Calculated properties

Within r2SCAN+D4, the (0001) facet of 1T-NbS2 is found to have an E_vac − E_F of 5.47 eV.
Hf9Si8N16 (space group P-62m, hexagonal) was studied in r²SCAN, where its calculated band-gap energy equals 0.00 eV.
WSi2P4 (space group R3m, rhombohedral) (elements: metals) was studied in r²SCAN, where its minimum site-exchange energy of two unlike atoms equals 6.27 eV.
Zn3Ga4Ge3N10 (space group P21, monoclinic) was studied in HSE, where its average volume per atom equals 11.4 Å³/atom.
Within r2SCAN+rVV10, a neutral Cu vacancy in Cu2WTe4 (space group Pban) is found to have a change in total supercell magnetisation on introducing a vacancy of 0.00 μ_B.
Within r²SCAN, the (1 0 0) facet of La2NS (space group Fd-3m, cubic) is found to have an E_vac − E_F of 1.80 eV.
Within r²SCAN, a dilute Cu solute in Fe3Co2B2 (space group Cmmm) is found to have a solution energy of Cu relative to its pure element of 0.41 eV, an enthalpy of solution of Cu at saturation of 0.41 eV, a Cu impurity relaxation volume Ω_rel of 0.7 Å³ and an excess of the dissolution enthalpy at saturation over its element-referenced value of 0.00 eV.
CeSmN2 (space group R-3m, rhombohedral) was studied in r²SCAN, where its shear modulus G equals 94 GPa and its tensile modulus equals 230 GPa.
Within r2SCAN+rVV10, the (0 0 1) facet of ordered W0.5Mo0.5O3 (space group P21, monoclinic) is found to have a VBM depth below vacuum (semi-local functional) of 8.39 eV and a semi-local DFT electron affinity (EA) of 6.13 eV.
In the lab, FeSe (P4/nmm) shows a density of 6.78 g/cm³ and a cohesive energy of 707 kJ/mol (heats of formation). FeSe (space group I-4m2) was studied in r2SCAN+rVV10, where its ρ_calc equals 5.09 g/cm³, its E_hull (compound itself excluded from the hull) equals 126 meV per atom and its crystal binding energy relative to isolated atoms equals 4.07 eV/atom.
Within the Wannier-Mott model (on r2SCAN's masses and permittivity), LiTmHfSe4 (space group P4122, tetragonal) (remark: by the Wannier-Mott model; 4f levels left out) is found to have a calculated electron–hole binding energy counted in the optical gap E_opt of 0.07 eV.
Within r²SCAN, a neutral vacant titanium site in Mg2Ti3O8 (space group P63mc, hexagonal) (titanium chemical potential at its upper limit) is found to have a formation energy E_f of 12.92 eV.
ordered HfPtSn0.5Ge0.5 (space group R3m, rhombohedral) was studied in r2SCAN+rVV10, where its average volume per atom equals 20.1 Å³/atom.
Within r²SCAN, Sr2La3In2TaO12 (space group P-1, triclinic) is found to have a ρ_calc of 6.77 g/cm³, an E_hull (compound itself excluded from the hull) of 48 meV per atom and a crystal binding energy relative to isolated atoms of 6.16 eV/atom.
CsBaSrLaMg8Al8N16 (space group I-4, tetragonal) was studied in r²SCAN, where its ρ_calc equals 4.09 g/cm³, its E_hull (compound itself excluded from the hull) equals 3 meV per atom and its crystal binding energy relative to isolated atoms equals 4.78 eV/atom.
Within r²SCAN, KNi20N4 (space group P4/mmm, tetragonal) is found to have an average volume per atom of 12.4 Å³/atom.
The (311) surface of W4Ir4In3Ga (space group P-43m) was studied in GGA-PBEsol, where its surface energy γ equals 2.15 J/m2.
NbCoAl (space group Pnma, orthorhombic) was studied in r²SCAN, where its formation energy from the elements equals -0.24 eV/atom.
Experimentally, PdAl (rhombohedral, R-3) has a density of 7.75 g/cm³ (298 K, X-ray density, X-ray diffraction). PdAl (space group P213) was studied in r²SCAN, where its ρ_calc equals 7.71 g/cm³, its E_hull (compound itself excluded from the hull) equals -92 meV per atom, its crystal binding energy relative to isolated atoms equals 4.78 eV/atom and its total DOS at the Fermi energy equals 0.25 per eV per atom.
CeTe2O6 (space group P21/c, monoclinic) was studied in r²SCAN, where its ρ_calc equals 5.80 g/cm³, its E_hull (compound itself excluded from the hull) equals 30 meV per atom and its crystal binding energy relative to isolated atoms equals 4.76 eV/atom.
The (1 1 0) facet of La2W3O12 (space group C2/c, monoclinic) was studied in r²SCAN, where its surface energy γ equals 0.53 J/m2.
InSb (space group P-3m1, trigonal) was studied in r2SCAN+rVV10, where its magnetization M equals 0.00 μB/atom.
NaAlTeS (space group C2/c, monoclinic) was studied in r2SCAN+rVV10, where its bulk modulus equals 19 GPa.
Within r²SCAN, ordered Cs0.5K0.5Ge (space group P23, cubic) is found to have a ρ_calc of 3.57 g/cm³, an E_hull (compound itself excluded from the hull) of 15 meV per atom and a crystal binding energy relative to isolated atoms of 2.61 eV/atom.